Calculated properties

Mg6PtIn3 (Pnnm) by r²SCAN -> states at the Fermi level 0.33 per eV per atom
SrCu6Al (Immm) by r²SCAN -> colour CIELAB (L*) 86, colour CIELAB (a*) 3, colour CIELAB (b*) 7, colour CIELAB (C*) 8
Y4ZnTe3 (Cmmm) by r2SCAN+rVV10 -> mean interband ε2 from 800 to 2500 nm 23
SrReO2N (Pmma) by r²SCAN -> colour CIELAB (L*) 67, colour CIELAB (a*) 0.00, colour CIELAB (b*) 5, colour CIELAB (C*) 5
CuCo4GaSe8 (F-43m) by r²SCAN -> field gradient Vzz (Cu) 0.00 ×10²¹ V/m², field gradient Vzz (Co) -2.84 ×10²¹ V/m², field gradient's asymmetry (Co) 0.00, quadrupole coupling size (Co) 28.8 MHz, highest NQR line (Co) 6.18 MHz, field gradient Vzz (Ga) 0.00 ×10²¹ V/m²
Mg8In3Bi2 (Cmmm) by r²SCAN -> absorption of a small sphere in water (400 to 700 nm) 11 μm²/μm³, absorption of a small sphere in water (700 to 1350 nm) 3.8 μm²/μm³
C8H16BaN4O9S2 (P-1) by HSE -> calculated band gap 3.96 eV
KCaCl3 (Pm-3m) by r2SCAN+rVV10 -> elastic constant (C11) 67.8 GPa, elastic constant (C12) 9.1 GPa, elastic constant (C44) 8.6 GPa